First-principles data

[HSEsol] Ag2Al2Te3Se (C2): net magnetic moment μ = 0.00 μ_B/atom
[optB86b-vdW] tetragonal SrSn3Se4 (P4/mmm, no. 123), without spin polarization: volume per atom = 28.1 Å³ per atom
[r²SCAN, from the Fermi surface] hexagonal LaPdSn (P-62m, no. 189): ⟨ħω_p⟩ = 2.11 eV
[DFT (r2SCAN)] tetragonal MgZrAg (P4/nmm, no. 129): r2SCAN electron-phonon resistivity at 300 K in the lowest-resistivity direction, including any SOC correction = 9.29 μΩ cm
[r²SCAN, for one domain at 0 K] rhombohedral Ba3Lu4O9 (R3, no. 146): unsigned longitudinal piezoelectric modulus d in the c direction = 2.4 pC/N
[DFT (r2SCAN)] tetragonal Zn3BeO4 (I-42m, no. 121): κ_L along the highest-κ direction at 300 K (r2SCAN, BTE) = 23.68 W/m·K
[DFT (r2SCAN)] rhombohedral Hf4ZnC2N (R-3m, no. 166): formation energy per atom = -1.13 eV per atom
[r²SCAN+D4] triclinic bismuth(III) azide (P-1, no. 2): K_0 = 22 GPa